DFT results

ωB97M-V//ωB97X-D3(BJ) gives the gas-phase dissociation TaMeCl4 → TaMeCl3 + Cl (remark: not checked against measurements) a bond strength (BDE, 0 K) of 3.76 eV.

CCSD(T)//ωB97X-D3(BJ) predicts that gas-phase AlF(NH2) fragmenting into Al(NH2) and atomic fluorine (remark: not checked against measurements) has a bond strength (BDE, 0 K) of 4.92 eV.

r2SCAN-D4//ωB97X-D3(BJ) gives the gas-phase dissociation Si(OH)2(OEt)2 → Si(OH)(OEt)2 + OH (remark: not checked against measurements) a bond strength (BDE, 0 K) of 5.62 eV.

ωB97M-V//ωB97X-D3(BJ) predicts that gas-phase Hf(SiH3)Cl3 fragmenting into Hf(SiH3)Cl2 and atomic chlorine (remark: not checked against measurements) has a bond strength (BDE, 0 K) of 5.44 eV.

B2GP-PLYP-D3(BJ)//ωB97X-D3(BJ) gives the gas-phase dissociation PH(tBu) → P(tBu) + H (remark: not checked against measurements) a bond strength (BDE, 0 K) of 3.15 eV.

CCSD(T)//ωB97X-D3(BJ) predicts that the gas-phase dissociation SiEt(NMe2) → Si(NMe2) + C2H5 (remark: not checked against measurements) has a bond strength (BDE, 0 K) of 2.88 eV.

PBE0-D3(BJ)//ωB97X-D3(BJ) gives gas-phase MoBr2(CO)2 fragmenting into MoBr(CO)2 and atomic bromine (remark: not checked against measurements; a ground state's spin is unsure) a bond strength (BDE, 0 K) of 3.48 eV.

PBE0-D3(BJ)//ωB97X-D3(BJ) predicts that gas-phase FSO3H fragmenting into SO2(OH) and atomic fluorine (parent molecule: fluorosulfonic acid) (remark: not checked against measurements) has a bond strength (BDE, 0 K) of 4.41 eV.